First-principles data

DFT-PBE predicts that LaY3Al8 [P-4m2] has a volume of 20.9 Å³ per atom.
DFT-PBE gives the (0001) surface of InGaO3 [R-3] (9.5 Å film) an ionization energy of 6.28 eV.